DFT results

LAK on r²SCAN geometries predicts that a Ga atom (bonded to 4 O at 1.83 to 1.90 Å) in low-density amorphous InGaZnO4 (4.75 g/cm³) (quenched sample no. 7, free of defects) (remark: such values missed their lab check; a learned potential made the glass) has a quadrupole interaction constant C_Q of the ⁷¹Ga nucleus of -18.3 MHz.